DFT results

r²SCAN + one-dimensional multiphonon theory with HSE06 coupling gives the Cr(Si) defect in alpha-quartz SiO2 (space group P3221) (net spin moment: 2 μB for charge 0, 3 μB for charge -1) (remark: from an extrapolated curve; other routes probably dominate; such values missed their lab check badly, and real capture can be far faster) a hole capture cross-section σ_p at 300 K via direct multiphonon emission, defect charge q = -1 before capture of 1.5e-22 cm².